DFT results

Ba2 Ge4 Ni1 Zn3 in P4̄m2; r2SCAN; mean imaginary part of the interband dielectric function from 800 to 2500 nm 34
Sn3 Sr2 Zn1 in Pmm2; r2SCAN; mean imaginary part of the interband dielectric function from 800 to 2500 nm 19